Task: estimate the PBE result for MgCdGaAl3O8 (space group R3m).
Answer: conduction-band effective mass 0.31 mₑ

Task: estimate the GLLB-SC result for ZrSi$_5$N$_8$ (space group No. 82).
Answer: conduction-band effective mass 0.47 mₑ

Task: estimate the LDA result for ordered GeZr$_{0.5}$Ti$_{0.5}$O$_3$ (space group No. 107).
Answer: conduction-band effective mass 0.44 mₑ

Task: estimate the PBEsol result for Ga3AlSbPAs2 (space group Pm) (-1.5% biaxial strain in the (001) plane).
Answer: conduction-band effective mass 0.11 mₑ